First-principles data

Formula; Symmetry; Theory; Result
LaPtAg; Pnma; DFT (r2SCAN); "mean atoms-in-molecules (AIM) charge on La 1.56 e; mean atoms-in-molecules (AIM) charge on Pt -1.29 e; mean atoms-in-molecules (AIM) charge on Ag -0.27 e"
Ag2 Gd1 Yb1; Fm-3m; DFT (r2SCAN); "real part of the dielectric constant at a wavelength of 633 nm -5.8; Im(ε) at 633 nm 6.4"
Fe1 Sb2 Tb6; P-62m; r2SCAN+rVV10; g(EF) 0.74 per eV per atom
Ca1 Hf1 O8 P2; C2/m; DFT (r2SCAN); volume 13 Å³/atom